Computed values

Compound & Symmetry & Case & Theory & Remark & Result \\
\hline
Ti₂InC MAX phase & - & r2SCAN structure & HSE06 + Boltzmann transport with a constant relaxation time & the same calculation in r2SCAN missed its lab check on Hall coefficients for a constant mean free path; the mean Hall coefficient's sign depends on the scattering that is assumed; so anisotropic that a polycrystal's value can lie far from the mean & weak-field ordinary Hall coefficient at 295 K with the magnetic field along the a axis -7.57 ×10⁻¹⁰ m³/C; low-field ordinary Hall coeff. (295 K, B ∥ c, n-type negative) 1.35 ×10⁻¹⁰ m³/C; directionally averaged low-field Hall coefficient R_0 at T = 295 K -4.59 ×10⁻¹⁰ m³/C \\
Y₃NiAl₃Ge₂ & P6̄2m & r2SCAN structure & LAK + Boltzmann transport with a constant relaxation time & the same calculation in r2SCAN missed its lab check on Hall coefficients for a constant mean free path; a component's sign depends on the scattering that is assumed & weak-field ordinary Hall coefficient at 295 K with the magnetic field along the a axis 0.471 ×10⁻¹⁰ m³/C; low-field ordinary Hall coeff. (295 K, B ∥ c, n-type negative) -2.86 ×10⁻¹⁰ m³/C; directionally averaged low-field Hall coefficient R_0 at T = 295 K -0.639 ×10⁻¹⁰ m³/C \\
Ca₃Ag₂Al₇ & R3̄m & r2SCAN structure & LAK + Boltzmann transport with a constant mean free path & the same calculation in r2SCAN missed its lab check; the mean Hall coefficient's sign depends on the scattering that is assumed & weak-field ordinary Hall coefficient at 295 K with the magnetic field along the a axis -1.85 ×10⁻¹⁰ m³/C; low-field ordinary Hall coeff. (295 K, B ∥ c, n-type negative) 1.76 ×10⁻¹⁰ m³/C; directionally averaged low-field Hall coefficient R_0 at T = 295 K -0.643 ×10⁻¹⁰ m³/C \\
SrAg5 & P6/mmm & r2SCAN structure & HSE06 + Boltzmann transport with a constant relaxation time & the same calculation in r2SCAN missed its lab check on Hall coefficients for a constant mean free path & weak-field ordinary Hall coefficient at 295 K with the magnetic field along the a axis -0.553 ×10⁻¹⁰ m³/C; low-field ordinary Hall coeff. (295 K, B ∥ c, n-type negative) -2.61 ×10⁻¹⁰ m³/C; directionally averaged low-field Hall coefficient R_0 at T = 295 K -1.24 ×10⁻¹⁰ m³/C \\
LaCu₄P₃ & P4/nmm & r2SCAN structure & LAK + Boltzmann transport with a constant mean free path & the same calculation in r2SCAN missed its lab check; a component's sign depends on the scattering that is assumed & weak-field ordinary Hall coefficient at 295 K with the magnetic field along the a axis 16.0 ×10⁻¹⁰ m³/C; low-field ordinary Hall coeff. (295 K, B ∥ c, n-type negative) 2.56 ×10⁻¹⁰ m³/C; directionally averaged low-field Hall coefficient R_0 at T = 295 K 11.5 ×10⁻¹⁰ m³/C \\
CsCl-type LuHg & - & r2SCAN structure & HSE06 + Boltzmann transport with a constant mean free path & the same calculation in r2SCAN missed its lab check & weak-field ordinary Hall coefficient at 295 K 1.01 ×10⁻¹⁰ m³/C \\
Nb₄CoP & P4/mcc & r2SCAN structure & PBEsol + Boltzmann transport with a constant mean free path & the same calculation in r2SCAN missed its lab check; the mean Hall coefficient's sign depends on the scattering that is assumed & weak-field ordinary Hall coefficient at 295 K with the magnetic field along the a axis 1.25 ×10⁻¹⁰ m³/C; low-field ordinary Hall coeff. (295 K, B ∥ c, n-type negative) 2.05 ×10⁻¹⁰ m³/C; directionally averaged low-field Hall coefficient R_0 at T = 295 K 1.52 ×10⁻¹⁰ m³/C \\
SrSn₄ & Cmcm & r2SCAN structure, axes a < c < b & PBEsol + Boltzmann transport with a constant relaxation time & the same calculation in r2SCAN missed its lab check on Hall coefficients for a constant mean free path & weak-field ordinary Hall coefficient at 295 K with the magnetic field along the a axis -0.327 ×10⁻¹⁰ m³/C; initial slope dρ_H/dB of the ordinary Hall resistivity for B ∥ b at 295 K (negative if electron-like) 0.620 ×10⁻¹⁰ m³/C; low-field ordinary Hall coeff. (295 K, B ∥ c, n-type negative) -1.16 ×10⁻¹⁰ m³/C; directionally averaged low-field Hall coefficient R_0 at T = 295 K -0.288 ×10⁻¹⁰ m³/C \\
NbReSi & Ima2 & r2SCAN structure, axes c < a < b & LAK + Boltzmann transport with a constant mean free path & the same calculation in r2SCAN missed its lab check; the mean Hall coefficient's sign depends on the scattering that is assumed & weak-field ordinary Hall coefficient at 295 K with the magnetic field along the a axis 14.4 ×10⁻¹⁰ m³/C; initial slope dρ_H/dB of the ordinary Hall resistivity for B ∥ b at 295 K (negative if electron-like) -7.92 ×10⁻¹⁰ m³/C; low-field ordinary Hall coeff. (295 K, B ∥ c, n-type negative) 5.39 ×10⁻¹⁰ m³/C; directionally averaged low-field Hall coefficient R_0 at T = 295 K 3.95 ×10⁻¹⁰ m³/C \\
YRh₄B₄ & P4₂/nmc & r2SCAN structure & HSE06 + Boltzmann transport with a constant mean free path & the same calculation in r2SCAN missed its lab check & weak-field ordinary Hall coefficient at 295 K with the magnetic field along the a axis -0.393 ×10⁻¹⁰ m³/C; low-field ordinary Hall coeff. (295 K, B ∥ c, n-type negative) -3.82 ×10⁻¹⁰ m³/C; directionally averaged low-field Hall coefficient R_0 at T = 295 K -1.54 ×10⁻¹⁰ m³/C \\
MgAg2Zn & Fm-3m & r2SCAN structure & r2SCAN + Boltzmann transport with a constant relaxation time & this method missed its lab check on Hall coefficients for a constant mean free path & weak-field ordinary Hall coefficient at 295 K 0.206 ×10⁻¹⁰ m³/C \\
BaNi₂Al₉ & P6/mmm & r2SCAN structure & r2SCAN + SOC + Boltzmann transport with a constant mean free path & the same calculation in r2SCAN missed its lab check; a component's sign depends on the scattering that is assumed & weak-field ordinary Hall coefficient at 295 K with the magnetic field along the a axis -1.17 ×10⁻¹⁰ m³/C; low-field ordinary Hall coeff. (295 K, B ∥ c, n-type negative) 2.83 ×10⁻¹⁰ m³/C; directionally averaged low-field Hall coefficient R_0 at T = 295 K 0.164 ×10⁻¹⁰ m³/C \\